Task: estimate the HSE06 + SOC result for electrons in Ba3SnO4 (Pmn21).
Answer: highest power factor over relaxation time (300 K) 11 ×10¹⁰ W/(m K² s), highest power factor over relaxation time (600 K) 29 ×10¹⁰ W/(m K² s) and highest power factor over relaxation time (900 K) 45 ×10¹⁰ W/(m K² s)

Q: What does DFT-r2SCAN give for CuVP2O8 (P2_1/m)?
A: The rms displacement at 298 K (Cu, a) is 0.114 Å, the rms displacement at 298 K (Cu, b) is 0.077 Å, the rms displacement at 298 K (Cu, c) is 0.092 Å, the rms displacement at 298 K (V, a) is 0.075 Å, the rms displacement at 298 K (V, b) is 0.063 Å and the rms displacement at 298 K (V, c) is 0.072 Å.

Task: estimate the DFT-r2SCAN result for KBPO4F (Cc).
Answer: vibrational free energy (50 K) 98 meV/atom, vibrational free energy (100 K) 97 meV/atom, vibrational free energy (200 K) 88 meV/atom, vibrational free energy (298 K) 74 meV/atom, vibrational free energy (600 K) 0.0 meV/atom and vibrational free energy (1000 K) -148 meV/atom

Task: estimate the DFT-r2SCAN result for Cu2BaF8 (C2) (at 300 K).
Answer: cubic forces at classical thermal displacements percent of harmonic 19, four phonon percent of heat carrying phonons scattering 29 and tunnelling percent of conductivity 36

Task: estimate the DFT-r2SCAN result for NASICON-type CsHf2P3O12.
Answer: electronic permittivity 2.90, ionic permittivity 5.75, refractive index 1.70, birefringence 0.041, reflectance below the gap 0.067 and electronic polarisability 24.5 Å³ per formula unit

Task: estimate the r2SCAN+U result for O3-CoNaO2 (R-3m).
Answer: rms displacement along one axis at 298 K (Na) 0.081 Å, rms displacement along one axis at 298 K (Co) 0.049 Å and rms displacement along one axis at 298 K (O) 0.062 Å

Q: What does DFT-r2SCAN give for Mg14CdZnO16 (P4/mmm)?
A: The isochoric specific heat at 298 K is 0.783 J/(g K).

Task: estimate the r2SCAN+U+rVV10 result for CdI2-type MnI2 (at 300 K).
Answer: lattice thermal conductivity (a) 2.6 W/(m K), lattice thermal conductivity (b) 2.6 W/(m K) and lattice thermal conductivity (c) 0.58 W/(m K)